## CaAuZn₂Al (space group #44)
r²SCAN results
states at the Fermi level: 0.45 per eV per atom

## HfNiSb (space group #187)
r²SCAN results
states at the Fermi level: 0.68 per eV per atom

## NpSbTe₄ (space group #12)
r2SCAN+rVV10 results
states at the Fermi level: 0.41 per eV per atom

## Ni14SnSb (space group P4/mmm)
r²SCAN results
states at the Fermi level: 0.95 per eV per atom

## Ti₆AlSb₂ (space group #189)
r²SCAN results
states at the Fermi level: 0.35 per eV per atom

## Ac₂MgIrO₆ (space group #14)
r²SCAN results
states at the Fermi level: 0.12 per eV per atom

## Ta2Rh5Al (space group Pbam)
r²SCAN results
states at the Fermi level: 0.13 per eV per atom

## tetragonal InTe (space group I4/mcm)
r2SCAN+rVV10 results
states at the Fermi level: 0.024 per eV per atom

## Ca₂Pd₃Au₃ (space group #47)
r²SCAN results
states at the Fermi level: 0.16 per eV per atom

## Ca₂Au₄SnGe₃ (space group #115)
r²SCAN results
states at the Fermi level: 0.35 per eV per atom

## Ba₂Cu₆P₅ (space group #139)
r²SCAN results
states at the Fermi level: 0.45 per eV per atom

## MnSbO (space group #129)
r2SCAN+rVV10 results
states at the Fermi level: 0.26 per eV per atom